Task: estimate the HSE06 on a learned potential's paths result for Al migration by the vacancy mechanism in In7AlAs8 (F-43m) (charge: 3, path: the easiest).
Answer: energy barrier E_mig for migration confined to the ion's own sites 4.18 eV